Computed values

the reaction Ta(CH3)3(NH)Cl2* → Ta(CH3)2(NH)Cl2* + CH3* on N-terminated ε-TaN(10-11)
functional: harmonic transition-state theory on r2SCAN+rVV10//rev-vdW-DF2
remark: the same calculation in rev-vdW-DF2 missed its lab check on barriers
log10 of the rate constant of the forward reaction in s⁻¹ at 200 °C: 10.9
log10 of the rate constant of the forward reaction in s⁻¹ at 300 °C: 11.2
log10 of the rate constant of the forward reaction in s⁻¹ at 400 °C: 11.4
log₁₀(k_−1/s⁻¹), reverse step, per site with θ = 1 for each reacting adsorbate, T = 300 °C: -6.1

β-gallium oxide, complex formed by a Ti-for-Ga substitution and a H interstitial, on the Ga site with 6 O neighbours at a mean 2.00 Å, net spin 0 μB at charge +2 and 1 μB at charge +1, in a metastable form at charge +1
functional: HSE06
remark: the pair isn't bound at some charges; such energies were too low in their lab check
E_opt (vertical), electron photoionization to the conduction band from charge +1: 2.09 eV

the first transition state in the aqueous oxidation of the Al-N bond of AlCl2(H2O)-NH2 (a cluster model of AlN) by Br2, 3 further explicit waters, etchant at 1 mol/L, multistep oxidation; at this point: N-Br forms
functional: ωB97M-V/SMD//B3LYP-D4
bond order (Wiberg) of the Al–N linkage to the departing fragment: 0.56
intrinsic atomic orbital (IAO) charge on the Al center: 1.19 e
net atomic charge of the leaving N from IAO population analysis: -1.04 e

wurtzite AlN with Ca on 16.7% of the cation sites and Ti on 16.7% of the cation sites, (0001) film at +2% biaxial strain, one quasi-random Al32Ca8Ti8N48 cell, lowest unconstrained path found for polarization reversal in 48 formula units
functional: PBEsol
remark: not checked against measurements
ferroelectric switching energy barrier: 40.6 meV per formula unit

amorphous oxide with a metal composition of In:Ga:Zn = 1:3:6, Ga atom (with a share of the trapped electrons; neighbours O at 1.86, 1.90, 1.99 and 2.11 Å; nearest metal In at 2.65 Å; 3.57 Å from the defect) at interstitial H (charge -1; as a hydroxyl; nearest metals Zn at 2.6 Å, Zn at 2.6 Å, Zn at 2.6 Å, Ga at 2.7 Å and Zn at 2.7 Å)
functional: LAK on r2SCAN geometries
remark: such values missed their lab check; a learned potential made the glass; metals trap two of the electrons, and in HSE06 such forms are almost never as stable as charge +1; includes a lasting rearrangement of the glass
⁷¹Ga quadrupolar coupling constant C_Q: 11.3 MHz
asymmetry parameter η of the electric field gradient tensor: 0.74

a Ga vacancy near the interface of Al2SiO5 on GaN(0001), 6.1 Å into the GaN from interface 1, the Ga face, (0001), of GaN against Al2SiO5, at a site bonded to 4 N, Fermi level at the VBM of GaN, against α-Ga
functional: HSE06
remark: one site in one model; a broken-symmetry spin state; a hybrid's energy for a metal is a doubtful reference; not checked against measurements
formation energy of the defect with charge q = +1: 7.10 eV

a 5-atom Al cluster on hydroxylated monoclinic HfO2(-111), with 2.3 terminal OH and 2.3 bridging OH per nm²
functional: r2SCAN+rVV10
remark: this method missed its lab check; reactions weren't searched for, so a lower one may exist
energy difference E(surface bonds broken) − E(lowest intact form): 0.05 eV

amorphous InGaO_x (In/Ga = 2/1), In atom (with a share of the trapped electrons; neighbours O at 2.16, 2.18, 2.25, 2.39 and 2.46 Å; nearest metal In at 2.81 Å; 3.01 Å from the defect) at interstitial H (charge -1; as a hydroxyl; nearest metals Ga at 2.4 Å, In at 2.5 Å, In at 2.6 Å, In at 2.6 Å and In at 2.9 Å)
functional: LAK ΔSCF on r2SCAN geometries
remark: not checked against measurements; a learned potential made the glass; it may ionize in a larger cell; metals trap two of the electrons, and in HSE06 such forms are almost never as stable as charge +1; without the cell's charged background, about 0.2 eV higher per unit of positive charge
EB(In 3d) − ⟨EB(In 3d, defect-free film)⟩: -0.37 eV

elementary step Zr(CH₃C(CH₂)CH₃)Br₃* → ZrBr₃* + CH₃C(CH₂)CH₃* on Al-terminated D0_23 ZrAl₃(110)
functional: harmonic transition-state theory on RPBE//rev-vdW-DF2
remark: close to its periodic image, so may depend on the cell's size
log10 of the rate constant of the forward reaction in s⁻¹ at 200 °C: 3.1
log10 of the rate constant of the forward reaction in s⁻¹ at 300 °C: 4.9
log10 of the rate constant of the forward reaction in s⁻¹ at 400 °C: 6.2
log₁₀(k_−1/s⁻¹), reverse step, per site with θ = 1 for each reacting adsorbate, T = 300 °C: 5.3

Si(001)-2×1 with H termination, reaction CH3(g) + H* → CH4(g) (abstraction by a radical) at a surface Si atom, 2.36 nm² cell
functional: r2SCAN+rVV10
remark: this method missed its lab check on barriers
activation energy from the adsorbed state: 0.10 eV
E(TS) − E(separated reactants): -0.02 eV
transition-state energy relative to the adsorbed products: 1.27 eV
overall energy barrier including desorption (largest rise from any state to a subsequent one): 0.13 eV

interfacial diffusion of Si at the Rh(111)/α-Al₂O₃(0001) coincidence interface with Al termination, matched at 3:1 surface cells, rotated by 30°, Al2O3 strained by -2.2% and -2.2%
functional: RPBE
remark: the same calculation in r2SCAN missed its lab check; an idealized interface; the cell's two interfaces act on each other across the thin layer
Q = E_f + Em along [-101] (E_f = 0 if no defect must form): 1.88 eV
Q = E_f + Em along [1-21] (E_f = 0 if no defect must form): 1.88 eV
activation energy in the easiest direction minus the bulk value: -0.74 eV
activation energy in the easiest direction minus the bulk value, plus the segregation energy: -1.20 eV

cubic diamond (carbon), Mg-vacancy complex, charge -3, spin 1/2, about Ci symmetry, nucleus: Mg with 6 C at 2.05 to 2.07 Å, part of the defect, 2.06 Å from the atom with the most spin
functional: HSE06
²⁵Mg quadrupolar coupling constant CQ: -9.39 MHz
ηQ: 0.45
integrated spin magnetization in the atom's Voronoi volume: 0.025 electrons
net s-electron spin within the atom's projector augmented-wave sphere: -0.004 electrons
PAW-sphere p spin population of the atom: -0.006 electrons
integrated d spin density inside the atomic PAW sphere: 0.024 electrons